the aqueous conversion of [In(NH3)3(H2O)3]³⁺ (octahedral, singlet) to [In(NH3)3(H2O)4]³⁺ (pentagonal bipyramidal, singlet), balanced by liquid water
functional: PBE0-D3(BJ)/SMD//B3LYP-D4 with no outer waters
remark: not checked against measurements
standard Gibbs free energy change at 25 °C: 25.6 kJ/mol

ZrSi2 [Cmcm, No. 63], (010) surface, outer planes as cut: Si2/Zr/Si/Si at depths of 0.0/2.1/2.9/4.5 Å, axes: 3.7 × 14.8 × 3.7 Å
functional: optB88-vdW//rev-vdW-DF2
remark: not checked against measurements
workfunction: 5.41 eV
observed: ZrSi2 (Cmcm): work function = 3.95 eV

Se-doped SnO2 (P42/mnm, 2.08% of O sites substituted, 1.1×10²¹ cm⁻³), periodic array of neutral dopants, at the undoped r2SCAN lattice, site symmetry m
functional: r²SCAN
remark: not checked against measurements; another form is close in energy, and other methods may prefer it
average bond length around Se: 2.408 Å
length of the shortest bond to selenium: 2.374 Å
max. Se NN distance: 2.425 Å
Se displacement from the substitutional site: 0.62 Å
avg. NN bond length of the replaced host atom (undoped): 2.064 Å
mean normal strain (εxx + εyy + εzz)/3 on freeing the cell: 0.646 %

Si(111), with one Br on each top Si atom, etch step (*Si)3SiBr + H2O(g) → (*Si)2SiBr(OH) + *SiH (H2O breaking the Si-Si back bond), 1.15 nm² cell
functional: rev-vdW-DF2//r²SCAN+rVV10
remark: r2SCAN+rVV10 missed its lab check on barriers; a higher saddle may lie on the way
energy barrier from the adsorbed reactants to the transition state: 2.60 eV
ΔE‡ measured from the separated reactants: 2.52 eV
reverse activation barrier: 1.78 eV
overall energy barrier (largest rise from any state to a later one): 2.60 eV